gaseous SiCl(NH3), name: amminechlorosilicon by ωB97M-V//ωB97X-D3(BJ) → Si 3p share of the extra electron's orbital in the fragmented anion 92 %, Cl 3p share of the extra electron's orbital in the fragmented anion 7 %, root-mean-square radius of the extra electron's orbital in the fragmented anion 1.9 Å
gaseous SiH2(PMe3), name: dihydrido(trimethylphosphine)silicon by ωB97M-V//ωB97X-D3(BJ) (remark: the ion is at best metastable) → Si 3p share of the extra electron's orbital in the fragmented anion 98 %, root-mean-square radius of the extra electron's orbital in the fragmented anion 2.0 Å
gaseous SiCl2(OH2), name: aquadichlorosilicon by ωB97M-V//ωB97X-D3(BJ) → Si 3p share of the extra electron's orbital in the fragmented anion 85 %, Cl 3p share of the extra electron's orbital in the fragmented anion 12 %, root-mean-square radius of the extra electron's orbital in the fragmented anion 1.9 Å
gaseous SiCl2(NH3), name: amminedichlorosilicon by ωB97M-V//ωB97X-D3(BJ) → Si 3p share of the extra electron's orbital in the fragmented anion 84 %, Cl 3p share of the extra electron's orbital in the fragmented anion 12 %, root-mean-square radius of the extra electron's orbital in the fragmented anion 1.9 Å
gaseous SiH2(NMe3), name: dihydrido(trimethylamine)silicon by ωB97M-V//ωB97X-D3(BJ) (remark: the ion is at best metastable) → Si 3p share of the extra electron's orbital in the fragmented anion 97 %, root-mean-square radius of the extra electron's orbital in the fragmented anion 2.1 Å
gaseous SiCl(OH)3, name: chlorotrihydroxysilane by ωB97M-V//ωB97X-D3(BJ) (remark: the ion is at best metastable) → Si 3p share of the extra electron's orbital in the fragmented anion 32 %, Si 3s share of the extra electron's orbital in the fragmented anion 28 %, O 2p share of the extra electron's orbital in the fragmented anion 24 %, H 1s share of the extra electron's orbital in the fragmented anion 4 %, share of the extra electron's orbital in the fragmented anion that lies outside the free atoms' occupied shells 7 %, root-mean-square radius of the extra electron's orbital in the fragmented anion 1.7 Å
gaseous SiMe3Br, name: bromotrimethylsilane by ωB97M-V//ωB97X-D3(BJ) (remark: the ion is at best metastable) → Si 3p share of the extra electron's orbital in the fragmented anion 66 %, H 1s share of the extra electron's orbital in the fragmented anion 10 %, Si 3s share of the extra electron's orbital in the fragmented anion 9 %, C 2p share of the extra electron's orbital in the fragmented anion 8 %, root-mean-square radius of the extra electron's orbital in the fragmented anion 1.9 Å